First-principles data

Formula, Case, Functional, Remark, Result
"H-transfer step from adsorbed CH3C(CH2)C(CH2)(CH3)O to the Ru(0001) surface, CH3C(CH2)C(CH2)(CH3)O* → CH3C(CH)C(CH2)(CH3)O* + H*", -, RPBE//rev-vdW-DF2, not checked against measurements, "reaction energy relative to isolated adsorbed species, without coadsorbate interactions -0.16 eV"
bare Mo(110), "reaction MeSH → CH3S* + H* (by C-H scission; MeSH = methanethiol), 1.12 nm² cell", r²SCAN+rVV10, not checked against measurements, "ΔE, separated reactants → adsorbed products, annealed surface -2.32 eV"